## Ba2ZrSe2S2 [I4/mmm, tetragonal]
r2SCAN results
E_f: -2.06 eV/atom